DFT (PBEsol) predicts that a film with its surfaces parallel to the (10-10) planes of Au5Ag (~9 Å thick ({11-20} of the parent hexagonal lattice), outermost Au replaced by Ni) has a work function of 4.79 eV. HSE06 hybrid DFT predicts that the (110) surface plane of CsCl-type iron monosilicide (5.8 Å thick) has a work function of 4.80 eV. SCAN+rVV10 gives the (001) surface of UMoC2 [Pnma] (11.0 Å film) a work function of 4.86 eV. BEEF-vdW gives the (10-10) surface plane of MgCuAs [P63mc] (10.6 Å thick) (remark: doubtful) a work function of 4.67 eV. r2SCAN meta-GGA gives the (001) surface plane of Sb5Se8 [F-43m] (11.7 Å thick) a work function of 4.80 eV. DFT-LDA predicts that the (010) surface of Ca3Mg2Ga4 [C2/m] (9.0 Å film) has a work function of 3.13 eV. HSE06 hybrid DFT predicts that the (11-20) surface plane of Ba5Sr2 [R-3m] (6.8 Å thick) has a work function of 2.36 eV. DFT (PBEsol) predicts that the (010) surface plane of ZrMnGe [Pnma] (7.4 Å thick) has a work function of 4.02 eV. DFT-LDA predicts that the (100) surface plane of MoAl4 [I4/m] (13.1 Å thick) has a work function of 4.70 eV. HSE06 hybrid DFT predicts that the (100) surface plane of Rh2PtIn [I4/mmm] (8.0 Å thick) has a work function of 4.90 eV. HSE06 hybrid DFT gives the (10-10) surface plane of Mg5In [R32] (6.3 Å thick) a work function of 3.49 eV. MGGAC predicts that the (101) surface of CsRu2As2 [I4/mmm] (11.6 Å film) has a work function of 4.01 eV. r2SCAN meta-GGA gives the (110) surface of Nb5Mo4 [I4/mmm] (13.6 Å film) a work function of 4.54 eV. HISS gives the (110) surface of Zr3Te [P4/mmm] (10.5 Å film) a work function of 3.75 eV. DFT (PBEsol) predicts that the (110) surface plane of Nb3Au [P4/mmm] (9.5 Å thick) has a work function of 4.52 eV. vdW-DF2 gives the (001) surface plane of IrPd8 [I4/mmm] (5.8 Å thick) a work function of 5.55 eV. HSE06 hybrid DFT gives the (11-20) surface of Ag3Al [P-6m2] (8.7 Å film) (remark: doubtful) a work function of 4.22 eV. HISS+SOC gives the (110) surface of CaIr2Sn2 [P4/nmm] (4.4 Å film) (remark: doubtful) a work function of 3.91 eV. DFT (PBEsol) gives the (110) surface plane of C49 titanium disilicide (10.2 Å thick) a work function of 3.40 eV. Measurements on TiSi2 (Fddd) find a work function of 4.1 eV. HSE06 hybrid DFT gives a film with its surfaces parallel to the (11-20) planes of CaNiSi2 (≈8-Å-thick layer with the outermost Ca substituted by La, indices in the ordered crystal's lattice basis) a work function of 3.62 eV. DFT (PBEsol) gives the (010) surface plane of Ti3Ir2NiIn2Al [Amm2] (19.0 Å thick) a work function of 4.45 eV. MS-B86bl gives the (110) surface plane of TiPt2Al [P4/mmm] (8.0 Å thick) a work function of 4.46 eV. optB86b-vdW gives a two-dimensional (2D) nanosheet of Hf3SnSe8 [P2/m] (2-layer-thick film) a work function of 5.87 eV. DFT (PBEsol) gives the (110) surface plane of Sc5AuAl4 [P4/mmm] (7.1 Å thick) a work function of 3.99 eV.